Calculated properties

[PBE] K3Cl2Br in P-3m1, No. 164, neutral vacancy on the bromine sublattice, 36-atom host supercell: net spin moment of the cell = 0.996 μB, largest spin moment on one atom = 0.009 μB
[WC] tetragonal strontium acetylide, lanthanum on the strontium site, 1 out of 8 (remark: doubtful): net spin moment of the cell = 0.494 μB, largest spin moment on one atom = 0.068 μB
[PBE+D3(BJ)] ordered Ge0.25Si0.75O2 in C2, No. 5, neutral vacancy on the silicon sublattice (site 2 of 2), 24-atom host supercell: net spin moment of the cell = 4 μB, largest spin moment on one atom = 0.586 μB
[PBE+D3] ordered Ge1.5Si1.5N4 in R3, No. 146, neutral vacancy on the nitrogen sublattice (next to 2 Ge and 1 Si), 28-atom host supercell: net spin moment of the cell = 0.999 μB, largest spin moment on one atom = 0.243 μB
[PBE] scandium orthoaluminate in Cm, No. 8, titanium on the scandium site (4-fold site), 16.7% Ti doping: net spin moment of the cell = 1 μB, largest spin moment on one atom = 0.624 μB
[mBJ] Al2AsSb in R3m, neutral Sb vacancy, 28-atom cell (remark: doubtful): net spin moment of the cell = 0.008 μB, largest spin moment on one atom = 0.000 μB
[LDA] HfSSe in P-3m1, neutral S vacancy, 24-atom cell (remark: doubtful): net spin moment of the cell = 0.338 μB, largest spin moment on one atom = 0.025 μB
[PBE] ordered Sn0.5Si0.5O2 in C2221, No. 20, neutral vacancy on the silicon sublattice, 24-atom host supercell: net spin moment of the cell = 3.999 μB
[HSE03] YSc4N5 in R-3m, C substituting for N (site 1 of 3), 1 in 15 (remark: doubtful): net spin moment of the cell = 0.000 μB, largest spin moment on one atom = 0.000 μB
[PBEsol] Ga4SnSiO10 in Amm2, No. 38, nitrogen on the oxygen site (site 2 of 6), 3.33% N doping: net spin moment of the cell = 1 μB, largest spin moment on one atom = 0.547 μB
[revPBE] Ga3V3N8 in Pm, No. 6, neutral vacancy on the vanadium sublattice (site 1 of 3), 28-atom host supercell: net spin moment of the cell = 0.959 μB, largest spin moment on one atom = 0.365 μB
[rev-vdW-DF2] WMo3Se2Te6 in P3m1, No. 156, bromine on the selenium site (next to 3 W), 1 out of 6 (remark: doubtful): net spin moment of the cell = 0.138 μB, largest spin moment on one atom = 0.020 μB
[PBE] Ca3PbF8 in P4/mmm, No. 123, bismuth on the lead site, 1 out of 4 (remark: doubtful): net spin moment of the cell = 0.333 μB, largest spin moment on one atom = 0.057 μB
[PBE] magnesium scandium selenide in I41/amd, No. 141, chlorine on the selenium site, 1 out of 16 (remark: doubtful): net spin moment of the cell = 0.003 μB, largest spin moment on one atom = 0.000 μB
[PBE] ordered Mg0.5Cd0.5Se in P3m1, No. 156, phosphorus on the selenium site (next to 1 Cd and 3 Mg), 12.5% P doping (remark: doubtful: the moment doesn't fit the electron count, so bands are partly filled on this k-mesh): net spin moment of the cell = 0.809 μB, largest spin moment on one atom = 0.179 μB
[PBE] Si2GeO6 in C2, Ga substituting for Si, 1 in 8: net spin moment of the cell = 1 μB, largest spin moment on one atom = 0.147 μB
[r2SCAN] Mg3ZnO4 in C2/m, Cu substituting for Zn, 1 in 4: net spin moment of the cell = 1 μB, largest spin moment on one atom = 0.666 μB
[PBEsol+D3(BJ)] lithium aluminium oxide in P41212, No. 92, neutral vacancy on the aluminum sublattice, 32-atom host supercell: net spin moment of the cell = 3 μB, largest spin moment on one atom = 0.370 μB
[rev-vdW-DF2] plumbous bromide in P63mc, No. 186, neutral bromine on the lead site, 24-atom host supercell: net spin moment of the cell = 3.002 μB, largest spin moment on one atom = 0.929 μB
[LDA] NaLiNb2O6 in R3, Ti substituting for Nb (site 1 of 2), 25% Ti: net spin moment of the cell = 1 μB, largest spin moment on one atom = 0.107 μB
[PBEsol] ordered Si0.125Ge0.875 in P3m1, No. 156, neutral vacancy on the germanium sublattice (site 3 of 7), 72-atom host supercell (remark: doubtful): net spin moment of the cell = 0.250 μB, largest spin moment on one atom = 0.039 μB
[PBE+D3] ordered In0.5Ga0.5Te in P-6m2, No. 187, phosphorus on the tellurium site (next to 3 Ga), 1 out of 16 (remark: doubtful): net spin moment of the cell = 0.000 μB, largest spin moment on one atom = 0.000 μB
[PBE+D3(BJ)] ordered Mg0.5Hg0.5I2 in P21/m, No. 11, neutral iodine on the mercury site, 24-atom host supercell (remark: doubtful): net spin moment of the cell = 1 μB
[PBE] α-trizinc divanadate, lithium on the zinc site (site 1 of 2), 1 out of 6 (remark: doubtful): net spin moment of the cell = 0.443 μB, largest spin moment on one atom = 0.034 μB